DFT results

According to r2SCAN meta-GGA, a MgAg₂In(110) slab (space group Fm3̄m) (7.0 Å film) has an electronic density of states near the Fermi level (within about 0.2 eV) of 0.321 states/eV per atom.
According to N12-SX, a FrPbCO₃F(112̄0) slab (space group P6̄m2) (8.1 Å film) (remark: doubtful: the cells may differ in a second way, such as a distortion that only some of them made, so their differences needn't come from the stated change) has a calculated lowest direct band-gap energy E_dir of 4.906 eV.
At the DFT-LDA level, a Mg₂CdHgSe₄(112̄0) slab (space group P3m1) (4.3 Å film) shows a calculated electronic band gap of 2.28 eV.
At the r2SCAN+rVV10 level, the (110) surface of AcSCl (space group F-43m) (17.2 Å film) shows an electron affinity of 1.64 eV.